With RPBE//rev-vdW-DF2, we obtain for MoH2(EtCp)2 adsorbed on Mo(110) precovered with 9.1 O per nm² (slab cell with a surface area of 1.75 nm²) (remark: the same calculation in rev-vdW-DF2 missed its lab check on clean surfaces; an adsorbate's ring lies on the surface, and has nearly left its metal; it may split as it lands) a change in adsorption energy from the clean surface (positive if weaker) of 1.62 eV.
Calculations on the CH3CH2I adsorbate on Ru(0001) precovered with acetylacetonate (acac) at an areal density of 2.5 nm⁻² (1.59 nm² cell, acac: acetylacetonate) with RPBE//rev-vdW-DF2 (remark: the same calculation in rev-vdW-DF2 missed its lab check on clean surfaces; the clean surface's cell may differ in width) yield a change in adsorption energy from the clean surface (positive if weaker) of 1.18 eV.